First-principles data

CrPdGeO6 in P42nm, tetragonal by r²SCAN => K0 249 GPa
Ba(AsF6)F in P-1 by r2SCAN shifted to the HSE06 gap => E_onset (direct absorption, α = 1/μm) 6.86 eV, theoretical offset of the absorption onset above the band gap 0.47 eV, E_onset (direct absorption, α = 10/μm) 8.92 eV, direct absorption coefficient at 589 nm 0.00 per μm, ideal solar cell efficiency η (thickness L = 0.5 μm, direct absorption) 0.0 %